DFT results

Compound & Space group & Method & Shear modulus G [GPa] & Young's modulus E [GPa] \\
\hline
Rb$_{2}$TeS & Pnma & r2SCAN+rVV10 & 11 & 28 \\
CaY$_{2}$O$_{2}$ & I4/mmm & r2SCAN+rVV10 & 25 & 64 \\
Ho$_{3}$Fe$_{5}$O$_{12}$ & Ia$\bar{3}$d & r2SCAN+U & 78 & 204 \\
NaTe & Pbcn & r2SCAN+rVV10 & 13 & 33 \\
MgCl$_{2}$·H$_{2}$O & Pnma & r2SCAN+rVV10 & 8 & 21 \\
Rh2Zn3Sn2 & P63/mmc & r²SCAN & 28 & 77 \\
Ba$_{2}$Rh$_{2}$In & C2/c & r2SCAN+rVV10 & 20 & 54 \\
BaPdF$_{4}$ & I4/mcm & r²SCAN & 14 & 39 \\
In$_{2}$BiAs & I$\bar{4}$2d & r2SCAN+rVV10 & 22 & 57 \\
BaGa2GeS6 & P1 & r²SCAN & 17 & 44 \\
Y$_{2}$NiSi & P2$_{1}$/m & r²SCAN & 43 & 109 \\
Sc$_{2}$MgCu$_{3}$ & P$\bar{3}$m1 & r²SCAN & 43 & 111 \\